DFT results

HSE06 gives Ti substituting for Cr in PdCr2Te4 (I41/amd) (1 in 8) a density of states within about 0.4 eV of the Fermi energy of 0.369 states/eV per atom, a degree of spin polarisation around E_F of -11.45 %, a total magnetic moment per cell of 19.92 μB and a largest local magnetic moment (spin contribution) of 3.327 μB.

PBEsol gives a neutral vacancy on the Sr sublattice (VSr) in Ga2 Sr1 Zn3 (P6/mmm) (supercell of 36 atoms) a density of states within about 0.4 eV of the Fermi energy of 0.340 states/eV per atom.

LDA predicts that neutral antisite Rh on the Pt sublattice (RhPt) in Pt1 Rh1 Sc1 Zn1 (F-43m) (supercell of 32 atoms) (remark: doubtful) has a density of states within about 0.4 eV of the Fermi energy of 0.315 states/eV per atom.

LDA gives Ga1 Hf1 Pd1 Ru1 (I-4m2) a density of states within about 0.4 eV of the Fermi energy of 0.329 states/eV per atom.

HSE06 gives neutral antisite Mg on the In sublattice (MgIn) (site 2 of 5) in In12 La3 Mg1 (P4/mmm) (supercell of 32 atoms) a density of states within about 0.4 eV of the Fermi energy of 0.366 states/eV per atom.

BEEF-vdW gives Rh replacing Al (RhAl) in purple plague (AuAl2) (Fm-3m) (on 1 of 32 sublattice sites) (remark: doubtful) a density of states within about 0.4 eV of the Fermi energy of 0.352 states/eV per atom.

HSE06 predicts that a neutral vacancy on the W sublattice (VW) (next to 4 Mo and 4 W) in Mo1 W3 (Fm-3m) (supercell of 32 atoms) (remark: doubtful) has a density of states within about 0.4 eV of the Fermi energy of 0.356 states/eV per atom.

HSE06 gives Cu1 Si2 Sr1 (P21/m) a density of states within about 0.4 eV of the Fermi energy of 0.268 states/eV per atom.

PBEsol gives LaNbPO (P4/nmm) a density of states within about 0.4 eV of the Fermi energy of 0.387 states/eV per atom.

HSE06 gives a neutral Ga vacancy (next to 4 Al, 6 Ga and 2 Y) in YGa4Al (Pmma) (48-atom cell) a density of states within about 0.4 eV of the Fermi energy of 0.313 states/eV per atom.

PBEsol predicts that Fe1 Mn7 (Fm-3m) has a density of states within about 0.4 eV of the Fermi energy of 1.404 states/eV per atom, a degree of spin polarisation around E_F of -4.98 % and a largest local magnetic moment (spin contribution) of 1.145 μB.

AM05 predicts that Mo3 Ta4 W2 (P-3m1) has a density of states within about 0.4 eV of the Fermi energy of 0.619 states/eV per atom.